harmonic transition-state theory on optB88-vdW//rev-vdW-DF2 run on cyclo[CH(SiCl₃)CHCHCHCH]* → cyclo[CH(SiCl₂)CHCHCHCH]* + Cl* over Si-terminated HfSi(210) in the b < c < a axis setting (remark: the same calculation in rev-vdW-DF2 missed its lab check on barriers) finished: decadic logarithm of the forward rate coefficient in s⁻¹ at 200 °C = 7.4, decadic logarithm of the forward rate coefficient in s⁻¹ at 300 °C = 8.1, decadic logarithm of the forward rate coefficient in s⁻¹ at 400 °C = 8.6, log10 of the reverse rate coefficient in s⁻¹ per surface site at 300 °C, for unit coverages of the reacting species = -10.4, log10 γ at 300 °C, γ = reaction probability per gas-surface collision = 0.0
collision-limit rate theory on PW6B95-D3(BJ)//ωB97X-D3(BJ) run on gas-phase oxidative-addition pathway from Ni(CO)₃ + SiHCl₃ to NiH(SiCl₃)(CO)₃ (remark: the same calculation in ωB97M-V missed its lab check on rates; no saddle was found, and the real rate may be far lower; may be far slower at low pressure; the bond is only partly broken in the product) finished: upper bound on log10(k_∞/cm³ molecule⁻¹ s⁻¹) at 100 °C = -12.4, upper bound on log10(k_∞/cm³ molecule⁻¹ s⁻¹) at 200 °C = -12.9, upper bound on log10(k_∞/cm³ molecule⁻¹ s⁻¹) at 300 °C = -13.1, upper bound on log10(k_∞/cm³ molecule⁻¹ s⁻¹) at 400 °C = -13.3
rev-vdW-DF2 run on the reaction Si3H8* → SiH3SiH2SiH2* + H* on Co/Si-terminated CoSi(100) precovered with 13.7 Si per nm², 1.17 nm² cell (remark: this method missed its lab check on clean surfaces' barriers) finished: activation barrier relative to the adsorbed reactant = 0.65 eV, reverse activation energy relative to the separately adsorbed products = 1.69 eV, E_TS relative to the gas-phase reactant = 0.07 eV
transition-state theory on PBEsol run on one Zn adatom at the A step of Pd(111), the step with a square microfacet (remark: the same calculation in r2SCAN+rVV10 missed its lab check on barriers) finished: single-path rate of terrace migration by hopping at 25 °C = 1.5e+10 s⁻¹, single-path rate of terrace migration by hopping at 100 °C = 4.1e+10 s⁻¹
r2SCAN ΔSCF on r2SCAN+rVV10 geometries run on pristine Ta(110), surface Ta atom (bonded to H and 10 Ta; level with the adsorbate-free surface's top heavy atom; one of 4 alike) beside reacted B2H6 (split into 2 × BH2 (on Ta) and 2 × H (on Ta)), surface coverage 0.81 nm⁻² (remark: its lab check passed, but had no case like this; other products may be lower) finished: Ta 4f7/2 binding energy (referenced to the Fermi level, calibrated to one measured line) = 22.02 eV, Ta 4f7/2 CLS relative to the substrate component = 0.45 eV, initial-state Ta 4f7/2 chemical shift referenced to the substrate signal = 0.56 eV, final-state component of the Ta 4f7/2 CLS (referenced to the substrate line) = -0.11 eV
r2SCAN ΔSCF on r2SCAN+rVV10 geometries run on Mo(110), with half a layer of O in threefold hollows (2×1), O atom (in C13H17HfO; bonded to C and Hf, and to Mo of the surface) of reacted Hf(MeCp)2Me(OMe) (split into C13H17HfO (on Mo and O) and CH3 (on Mo)), coverage 0.55 per nm² (remark: its lab check passed, but had no case like this; other products may be lower) finished: O 1s binding energy (referenced to the Fermi level, calibrated to one measured line) = 531.56 eV
ωB97M-V//r2SCAN+rVV10 run on ZnEt2 adsorbed on zinc-blende ZnS(110), with one H2S for each top Zn, a third of them split into SH and H, non-dissociative adsorption, θ = 0.82 nm⁻² (remark: not checked against measurements) finished: adsorption energy E_ads (negative = exothermic) = -0.82 eV
r²SCAN run on amorphous ternary oxide containing indium and gallium in a mole ratio of 1 to 1, 108 O atoms, pristine, quenched model 7 (remark: not checked against measurements; a learned potential made the glass) finished: initial-state O 1s core-level shift (CLS) from the mean binding energy of all O sites, averaged over the 9 with 3 Ga nearest neighbours = 0.17 eV, average initial-state O 1s binding energy shift of the 33 atoms bonded to 2 In and 1 Ga, relative to the average over all O atoms = -0.13 eV, average initial-state O 1s binding energy shift of the 10 atoms bonded to 2 In and 2 Ga, relative to the average over all O atoms = 0.30 eV, initial-state O 1s core-level shift (CLS) from the mean binding energy of all O sites, averaged over the 8 with 3 In nearest neighbours = -0.49 eV, average initial-state O 1s binding energy shift of the 14 atoms bonded to 3 In and 1 Ga, relative to the average over all O atoms = 0.14 eV, initial-state O 1s core-level shift (CLS) from the mean binding energy of all O sites, averaged over the 4 with 4 In nearest neighbours = -0.04 eV